Simulation summary

Lu3Sc3Al2N (Fmm2) was studied in PET-OMAD-S (machine-learned potential), where its formation energy equals -0.6 eV/atom.
Within r2SCAN meta-GGA, the (11-20) surface of WTiSiC3 (P3m1) (film thickness 7.9 Å) is found to have a surface energy of 2.0 J/m2.
A (11-20)-cut slab of YHfP2 (roughly 8 angstroms thick, using the ordered phase's crystallographic axes) was studied in HSE06 hybrid DFT, where its density of states within about 0.2 eV of the Fermi level equals 0.315 states/eV per atom.
K2RuO2F4 (C2/m) was studied in r2SCAN+D3(BJ), where its calculated widest gap near the Fermi level equals 1.453 eV and its calculated gap between filled and empty levels equals 1.453 eV.
A neutral Se monovacancy (site 2 of 5) in MgZn5SSe5 (Pm) (24-atom simulation cell, with respect to the elemental phases) was studied in DFT (PBEsol), where its formation energy equals 3.8 eV.
Within PET-OMAD-S (machine-learned potential), neutral antisite Sr on the Mg sublattice (5-fold site) in Sr2Mg3GaSn4 (P-4m2) (30-atom simulation cell, with respect to the elemental phases) is found to have a formation energy of 0.6 eV.
Within r2SCAN meta-GGA, W substituting for Y in AlB2-type YB2 (P6/mmm) (1 in 18) is found to have a lattice constant a of 3.277 Å, a lattice constant c of 3.829 Å, a mean distance from the doped site to its 12 nearest neighbours of 2.610 Å and a change in volume per atom of -2.272 %.
ordered Ba0.5Sr0.5Zr0.5Ti0.5O3 (F-43m) was studied in DFT (PBEsol) (remark: doubtful: the cell and its end members may not have kept one structure), where its energy of mixing from Ba2ZrTiO6 and Sr2ZrTiO6 in the Fm-3m structure equals 3.496 meV/atom.
Within DFT-LDA, the (10-11) surface of Au4In2Sb (R-3m) (film thickness 9.3 Å) (remark: doubtful: the cells may differ in a second way, such as a distortion that only some of them made, so their differences needn't come from the stated change) is found to have a work function of 4.7 eV.
A neutral Ba monovacancy in BaY3Ru (P63/mmc) (periodic cell with 30 atoms) was studied in optB88-vdW, where its density of states within about 0.4 eV of the Fermi level equals 1.006 states/eV per atom.
Mg4Ag2Au4InHg (P2/m) was studied in DFT-LDA, where its density of states within about 0.4 eV of the Fermi level equals 0.258 states/eV per atom.
A 2D sheet of UNI (P4/nmm) (2-layer stack) was studied in rVV10 (remark: doubtful), where its work function equals 4.5 eV.
Within DFT (PBEsol), a neutral O vacancy (site 2 of 2) in Zr4O (R-3) (30-atom cell, Zr-rich) is found to have a formation energy of 0.0 eV.
The (100) surface of SrCa2Ga2 (I4/mmm) (12.1 Å film) was studied in r2SCAN+SOC (remark: doubtful: it includes the strain energy of another functional's geometry), where its surface energy equals 0.6 J/m2.
Ca2GeS4 (Fddd) was studied in DFT (PBEsol), where its hole mass (harmonic mean over directions) equals 0.842 m_e, its shear modulus (Hill average) equals 19.05 GPa, its Young's modulus (Hill average) equals 50.64 GPa, its Poisson's ratio (Hill average) equals 0.329 and its longitudinal speed of sound in a polycrystal equals 5.221 km/s.
Within PET-OMAD-S+D3(BJ) (machine-learned potential), ordered Cu2MgSi0.5Ge0.5Se2S2 (Amm2) is found to have a volume of 19 Å³/atom.
The (311) surface of Si (silicon) (H-capped slab of thickness 16.4 Å) was studied in HSE06 hybrid DFT, where its calculated smallest direct gap equals 1.782 eV and its surface energy relative to the bulk and H2 molecules equals 0.356 J/m². In experiments on bulk Si (diamond, Fd-3m), the smallest direct gap is 3.4 eV (approximate).
MnB2TiO6 (R-3) was studied in r2SCAN meta-GGA, where its formation energy equals -2.7 eV/atom.
Within HSE06 hybrid DFT, Sb substituting for P (site 6 of 6) in In4Ga3P6As (Imm2) (1 in 12) (remark: doubtful: it includes the strain energy of another functional's geometry) is found to have a substitution energy of 0.7 eV.
The (100) surface of GaAl3BAs5 (Imm2) (film thickness 7.7 Å) was studied in DFT-LDA, where its ionization energy equals 5.1 eV.
A neutral Cr monovacancy in V3Cr2Al2 (R-3m) (periodic cell with 28 atoms) was studied in DFT (PBEsol), where its density of states within about 0.4 eV of the Fermi level equals 1.057 states/eV per atom, its spin polarisation near the Fermi level equals 3.19 %, its net spin moment of the cell equals 2.93 μB and its largest spin moment on one atom equals 0.928 μB.
TaFeB4 (P6/mmm) was studied in HSE06 hybrid DFT, where its calculated band gap equals 0.0 eV.
Ca3Cu2O5 (Immm) was studied in WC, where its density of states within about 0.2 eV of the Fermi level equals 0.228 states/eV per atom.
Within HSE06 hybrid DFT, Cd on the Zn site in ordered Mg0.2Hg0.4Zn0.4Se (I-4m2) (substitution level 1/10) (remark: doubtful: it includes the strain energy of another functional's geometry) is found to have a substitution energy of 0.2 eV.